r2SCAN gives tetragonal Be5Se2Te3 (I-4m2, No. 119) an a-axis length of 3.875 Å, a c-axis length of 27.23 Å, a ρ of 4.759 g/cm³, a mean distance to the closest neighbouring atom of 2.356 Å, a shortest bond length from Be to its first coordination sphere of 2.293 Å and a maximum distance from Be to its first-shell neighbors of 2.424 Å. r2SCAN predicts that CsNbBr6 (R-3m) has an average electronic part of the relative permittivity of 3.816 and a zero-frequency electronic refractive index (directional average) of 1.953. r2SCAN gives monoclinic SiGe5P8 (Cc, No. 9) a directionally averaged hole effective mass (harmonic mean) of 2.515 m_0, a highest Gamma-point phonon wavenumber of the calculated cell of 502.9 cm^-1 and an enthalpy of mixing ΔH_mix from the P31c end members Si3P4 and Ge3P4 of 1.228 meV atom⁻¹. PBEsol predicts that monoclinic Cd2Sn3O8 (C2/m, No. 12) (at p = 3 GPa) (remark: doubtful) has an ε(0) of 10.6. r2SCAN gives trigonal Ru3IrNi2 (P3m1, No. 156) an average volume per atom of 12.8 Å³ per atom. r2SCAN predicts that MgZn3O4 (Pm) has an average volume per atom of 11.8 Å³ per atom. PBEsol gives La2Ga3Ge (Pmm2) (remark: without LO-TO splitting) a highest phonon wavenumber at q = 0 (without LO–TO splitting) of 270 cm^-1. r2SCAN gives rhombohedral In4GaP3As2 (R3m, No. 160) (+3% uniaxial strain parallel to [11-20]) a c-axis length of 50.97 Å, a ρ of 4.916 g/cm³, a mean distance to the closest neighbouring atom of 2.532 Å, a shortest bond length from Ga to its first coordination sphere of 2.449 Å, a maximum distance from Ga to its first-shell neighbors of 2.541 Å and an average transverse strain of -0.801 %.